{"formula": "CsThAu4(0001) surface", "sg": "No. 191", "xc": "r2SCAN+rVV10", "work function [eV]": 1.34}
{"formula": "CsCl-type ThAs(211) surface", "xc": "DFT-PBE", "work function [eV]": 3.30}
{"formula": "BaSi2", "sg": "P6/mmm", "case": "(11-21) surface", "xc": "r2SCAN+rVV10", "work function [eV]": 3.26}
{"formula": "BaSrPdAg(110) surface", "sg": "No. 216", "xc": "r2SCAN+rVV10", "work function [eV]": 2.25}
{"formula": "Sr2Ir3Ge", "sg": "R-3m", "case": "(0001) surface", "xc": "DFT (r2SCAN)", "work function [eV]": 1.96}
{"formula": "Ta2Be(101) surface", "sg": "No. 140", "xc": "DFT (r2SCAN)", "work function [eV]": 4.05}
{"formula": "LaRuGe", "sg": "P4/nmm", "case": "(001) surface", "xc": "DFT (r2SCAN)", "work function [eV]": 2.21}
{"formula": "Pd2TiAl", "sg": "P63/mmc", "case": "(10-10) surface", "xc": "DFT (r2SCAN)", "work function [eV]": 4.38}
{"formula": "hcp Re(11-20) surface", "sg": "No. 194", "xc": "DFT-PBE", "work function [eV]": 4.49, "measured": "work function = 5.08 eV (single crystal, (11-20) face, clean surface, field emission)"}
{"formula": "LiPt(110) surface", "sg": "No. 221", "xc": "DFT-PBE", "work function [eV]": 4.18}
{"formula": "IrTlGe(001) surface", "sg": "No. 129", "xc": "r2SCAN+rVV10", "work function [eV]": 3.93}
{"formula": "B20 RuGe", "sg": "P213", "case": "(100) surface", "xc": "r2SCAN+rVV10", "work function [eV]": 4.67}
{"formula": "blue gold (AuIn2)", "case": "(331)-oriented surface", "xc": "r2SCAN+rVV10", "work function [eV]": 4.30}
{"formula": "LaRuB2(111) surface", "sg": "No. 62", "xc": "DFT-PBE", "work function [eV]": 3.21}
{"formula": "fluorite-type ScH2", "sg": "Fm-3m", "case": "(111) surface", "xc": "r2SCAN+rVV10", "work function [eV]": 3.41}
{"formula": "Os2Be", "sg": "I4/mcm", "case": "(211) surface", "xc": "DFT-PBE", "work function [eV]": 5.06}